Cu4KS3 (space group #123) was studied in HSEsol, where its ΔE_f equals -0.53 eV atom⁻¹.
Within hybrid DFT (HSE06), ordered LiMg0.75Hg0.25As (space group #215) is found to have a calculated band gap of 1.41 eV.
Within DFT (r2SCAN), GdFeO3-type monostrontium ruthenate is found to have a maximum on-site magnetic moment of 1.13 Bohr magnetons, a μ_0M of 0.38 T, a magnitude of the spin polarization at the Fermi level of 100 % and an energy gain of the FM state over the most stable alternative spin configuration of 81 meV per magnetic atom. As measured, SrRuO3 (Pnma) has an ordered moment of 1.4 μB (perovskite, for Ru, neutron diffraction) and a saturation magnetisation of 0.25 T (orthorhombic, 0 K).
Within DFT (r2SCAN), Mn5MgAs4 (space group #115) is found to have a crystal density of 4.69 g/cm3 and an E_coh of 3.42 eV atom⁻¹.